Computed values

Compound & Space group & Case & Theory & Result \\
\hline
AgAlSc$_2$ & Cmcm & at the lattice parameters of Sc$_2$AgZn & r2SCAN meta-GGA & mean distance to the nearest neighbour 2.830 Å; mean distance from the Al site to its 14 nearest neighbours 3.110 Å \\
Ta2NbMo3 & R-3m & on the lattice of Hf2NbMo3 & r2SCAN meta-GGA & mean distance to the nearest neighbour 2.834 Å; mean distance from the Ta site to its 16 nearest neighbours 3.190 Å \\
ordered Si$_{1.5}$Ge$_{1.5}$N$_4$ & R$\bar{3}$m & at the lattice parameters of Zr$_3$Si$_3$N$_8$ & HSE06 hybrid DFT & mean distance to the nearest neighbour 1.977 Å; mean distance from the Ge site to its first shell of neighbours 2.044 Å \\
Ba$_2$NaSr & F$\bar{4}$3m & at the lattice parameters of Ba$_2$SrCa & r2SCAN meta-GGA & mean distance to the nearest neighbour 4.179 Å; mean distance from the Na site to its 8 nearest neighbours 4.179 Å \\
LaPd2Si & R-3m & on the lattice of LaPd2Ga & r2SCAN meta-GGA & mean distance to the nearest neighbour 2.708 Å; mean distance from the Si site to its 6 nearest neighbours 2.605 Å \\
C$_3$Si$_5$ & R3m & +2% strain along [0001], no Poisson relaxation & r2SCAN meta-GGA & mean distance to the nearest neighbour 1.902 Å; shortest distance from C to its first shell of neighbours 1.652 Å; longest distance from C to its first shell of neighbours 1.934 Å \\
Ni2Al & Fd-3m & on the lattice of Ni2In & r2SCAN meta-GGA & mean distance to the nearest neighbour 2.572 Å; mean distance from the Al site to its 16 nearest neighbours 2.884 Å \\
ordered Mg$_{0.2}$Zn$_{0.8}$Se$_{0.6}$Te$_{0.4}$ & Cm & biaxially strained by +2% in the (001) plane, cell otherwise fixed & r2SCAN meta-GGA & mean distance to the nearest neighbour 2.532 Å; shortest distance from Zn to its first shell of neighbours 2.477 Å; longest distance from Zn to its first shell of neighbours 2.696 Å \\